Simulation summary

- triclinic As1 Ga1 In2 P1 Sb1 (space group P1): DFT-r2SCAN P–neighbour distance averaged over the 4 closest atoms 2.523 Å